formula	symmetry	system	method	remark	transition level above valence band (+1/0) [eV]	transition level below conduction band (+1/0) [eV]
Cu2CdGeTe4	I-42m	Ge on Cu's site	r2SCAN+rVV10 with HSE06 band edges	further charges may be stable	0.67	0.02